First-principles data

We ran rev-vdW-DF2 on an ordered monolayer of the carboxylic acid C7H5F9O2 (R-COOH → RCOO* + H*, R = 1H,1H,2H,2H-perfluorohexyl, H* on a surface anion) on clean α-Al2O3(0001) surface (surface density 2.56 molecules per nm², 1 in each cell) (remark: this kind of calculation missed its lab check; includes a rearrangement of the surface) and found that its monolayer thickness d between the uppermost atoms of the uncoated substrate and of the molecules, neglecting H is 7.4 Å.

When Mo in place of one Si atom 3.3 Å below the Ni/Si-terminated NiSi(010) surface (axes b < a < c) is calculated with rev-vdW-DF2, the perpendicular height of molybdenum measured from the outermost atoms of the clean surface is -2.96 Å, the Δr(Mo) relative to the lattice site is 0.65 Å, the d_min(Mo–Si) is 2.47 Å, the d_min(Mo–Ni) is 2.48 Å, the net charge on molybdenum (Bader partitioning) is 0.49 e and the greatest distance moved by a host atom is 1.01 Å.